Calculated properties

According to hybrid DFT (HSE06), Ti on Hf's site next to interstitial H in monoclinic HfO2 (space group P21/c) (net spin 0 μB at charge -1 and 1 μB at charge -2, in a metastable form at charge -1) (remark: one charge is never the lowest (negative U); the pair isn't bound at some charges; such barriers missed their lab check, and real ones can be far lower) has a classical capture barrier from the configuration-coordinate curves (electron capture at charge -1) of 0.12 eV and a Marcus capture barrier (electron capture at charge -1) of 0.13 eV.

According to RPBE on rescaled rev-vdW-DF2 geometries, Ti(0001) with one Ti atom 2.2 Å below the surface replaced by H (H sitting off-center within the vacancy, E_f of the vacancy included) (remark: the same calculation in rev-vdW-DF2 missed its lab check on pure metals; magnetic, but relaxed without spin; a whole plane shifted sideways, so it may depend on the slab's size; metastable, as a structure with a displaced host atom lies over 1 eV lower) has a substitution energy (H taken from gaseous ½ H2, Ti returned to solid Ti) of 1.42 eV and a segregation energy (from the like site 4.5 Å deep, negative if this site is favored) of -0.05 eV.

At the rev-vdW-DF2 level, AlMe2(OiPr) adsorbed on bare Cu(100) (associative (non-dissociative) adsorption at 0.99 nm⁻²) (remark: the same calculation in r2SCAN+rVV10 missed its lab check; counts from the monomer, though the vapour can be largely dimers) shows an adsorption energy (negative if bound) of -1.40 eV.

According to DFT (r2SCAN), an O atom (neighbours Ga at 1.90 Å (which has 4 O), Ga at 1.91 Å (4 O), Zn at 1.95 Å (4 O), Zn at 2.27 Å (4 O); 1.59 Å from the defect) at an O vacancy (charge +2; the missing O was bonded to 1 In, 1 Ga and 2 Zn; nearest metals Zn at 2.1 Å, Zn at 2.3 Å, Ga at 2.3 Å, In at 2.6 Å and Ga at 2.9 Å) in amorphous In-Ga-Zn-O (In:Ga:Zn = 1:1:4) (remark: such values missed their lab check; a learned potential made the glass) has a quadrupole coupling C_Q of ¹⁷O of -2.52 MHz and a field-gradient asymmetry η of 0.80.

At the G0W0@ωB97X-D3(BJ)//ωB97X-D3(BJ) level, gaseous In(OAc) (name: (acetato)indium) (remark: not checked against measurements) shows a binding energy of occupied level 2 (counted from the highest, with levels of like energy grouped) of 10.5 eV, a binding energy of occupied level 3 (counted from the highest, with levels of like energy grouped) of 10.8 eV, a binding energy of occupied level 4 (counted from the highest, with levels of like energy grouped) of 12.5 eV, a binding energy of occupied level 5 (counted from the highest, with levels of like energy grouped) of 13.5 eV, a binding energy of occupied level 6 (counted from the highest, with levels of like energy grouped) of 14.2 eV and a binding energy of occupied level 7 (counted from the highest, with levels of like energy grouped) of 15.7 eV.

At the LAK on r2SCAN geometries level, an O atom (bonded to 1 In and 3 Zn; 2.77 Å from the defect) at interstitial H (charge +1; as a hydroxyl; nearest metals Zn at 2.3 Å, Zn at 2.4 Å, Zn at 2.5 Å, Zn at 2.6 Å and Zn at 3.1 Å) in amorphous In-Zn oxide (In:Zn = 1:5) (remark: such values missed their lab check; a learned potential made the glass) shows a quadrupole coupling C_Q of ¹⁷O of 1.86 MHz.

According to HSE06-D3(BJ)//r2SCAN+rVV10 with a ωB97M-V cluster correction, the reaction N-H* + ZrCp(NMe2)3 → N-Zr(C5H5)(NMe2)2* + HNMe2 (first ligand exchange) on Si(100)-(2×1), with one NH2 and one H on each dimer, and every NH2 on the same side of the row (1.18 nm² cell) (remark: not checked against measurements) has an adsorption energy before reaction (negative if bound) of -0.80 eV, a reaction energy (from the separated reactants to the separated products) of -0.78 eV, a reaction energy (from the separated reactants to the adsorbed products, before desorption) of -1.04 eV and a desorption energy of the gaseous product of 0.27 eV.

According to r2SCAN + Boltzmann transport with a constant mean free path, monoclinic VP2 (space group C2/m) (structure optimized with r2SCAN, axes chosen so that a > c > b) (remark: not checked against measurements) has a transverse orbital magnetoresistance Δρ/ρ (averaged over three axes, with field times mean free path at 100 T nm) of 4.4 %, a transverse orbital magnetoresistance Δρ/ρ (averaged over three axes, with field times mean free path at 1000 T nm) of 100 %, a longitudinal orbital magnetoresistance Δρ/ρ (averaged over three axes, with field times mean free path at 100 T nm) of 1.5 % and a longitudinal orbital magnetoresistance Δρ/ρ (averaged over three axes, with field times mean free path at 1000 T nm) of 22 %.

At the HSE06-D3(BJ)//r2SCAN+rVV10 level, the reaction Zn(C2H5)2(g) → ZnC2H5* + C2H5* (dissociative adsorption; ZnC2H5 goes to the As atom and C2H5 to the Ga atom) at two bonded surface atoms (bare Ga and bare As) on (2×2) reconstruction of clean GaAs(111)A (surface cell area 1.66 nm²) (remark: not checked against measurements) shows an adsorption energy before reaction (negative if bound) of -0.79 eV and a reaction energy (from the separated reactants to the product) of -2.19 eV.

At the DFT (r2SCAN) level, an In atom (bonded to 5 O; to 6 O without the defect; 2.41 Å from the defect) at an O vacancy holding one H (charge +1; as H on metal; the missing O was bonded to 3 In; nearest metals In at 2.0 Å, In at 2.3 Å, In at 2.4 Å, In at 3.1 Å and In at 3.2 Å) in amorphous In-Zn-O with In:Zn = 2:1 (remark: such values missed their lab check, which had only other elements; a learned potential made the glass; the structure isn't a minimum in HSE06) shows a quadrupole coupling C_Q of ¹¹⁵In of -313 MHz and a field-gradient asymmetry η of 0.38.

According to DD-RSH-CAM, C_i in cubic Ga7AlAs8 (space group F-43m) (atomically ordered alloy) (remark: a lower state may be missing; this method missed its lab check on levels) has a zero phonon line (hole capture at charge -1) of 1.05 eV, a relaxation energy (hole capture at charge -1) of 0.37 eV, a mean phonon energy (hole capture at charge -1) of 38 meV, a lower bound on the Huang Rhys factor (hole capture at charge -1) of 9.6, a classical barrier to nonradiative capture (hole capture at charge -1) of 0.32 eV and an emission peak if radiative (hole capture at charge -1) of 0.68 eV.

According to DFT (r2SCAN), a Ga atom (bonded to 5 O; to 6 O without the defect; 2.30 Å from the defect) at an O vacancy (charge 0; the missing O was bonded to 1 In, 2 Ga and 1 Zn; nearest metals Ga at 1.5 Å, Zn at 1.7 Å, Ga at 2.3 Å, In at 2.3 Å and Ga at 3.5 Å) in amorphous In-Ga-Zn-O (In:Ga:Zn = 1:4:1) (remark: not checked against measurements; a learned potential made the glass; with the core hole its sign may differ) has an initial-state Ga 1s binding-energy shift (relative to its element's mean in the defect-free film) of 0.25 eV and an initial-state Ga 1s binding-energy shift (relative to the same atom without the defect) of 0.35 eV.

According to DFT (r2SCAN), the (Y_Al + V_O) complex in alpha-Al2O3 (total magnetic moment 0 μB for q = 0 and 1 μB for q = -1) (remark: such energies were too low in their lab check) has a vertical photoionization energy (electron release from charge -1) of 2.31 eV and a vertical emission energy if radiative (hole capture at charge -1) of 4.84 eV.

According to DFT-PBEsol, Hf_i in monoclinic ZrO2 (in the energetically most favorable arrangement on its migration route) (remark: a rival form or path lies close; not checked against measurements) has a lowest principal value of the elastic dipole (positive if it expands the crystal) (charge +2, Fermi level at the valence band top) of 6.6 eV, a middle principal value of the elastic dipole (positive if it expands the crystal) (charge +2, Fermi level at the valence band top) of 20.2 eV and a highest principal value of the elastic dipole (positive if it expands the crystal) (charge +2, Fermi level at the valence band top) of 22.7 eV.

According to HSE06-D3//r2SCAN+rVV10, BCl3 adsorbed on AlN(0001) with 3/4 ML F (three F per four top Al atoms) (associative (non-dissociative) adsorption at 1.00 nm⁻²) (remark: not checked against measurements; the slab has an unscreened polarization field; a bond of the surface opens) has an adsorption energy (negative if bound) of -2.27 eV.

According to rev-vdW-DF2, In_2 adsorbed on TMS-functionalized α-cristobalite SiO2(101) (2.4 O-TMS and 2.4 OH groups per nm²) (lowest-lying isomer found, unreacted with the support) (remark: the same calculation in r2SCAN+rVV10 missed its lab check; may include a change of the surface itself; an atom lies within the surface; the flat form isn't level) has a binding energy per atom against free atoms (positive if bound) of 0.89 eV.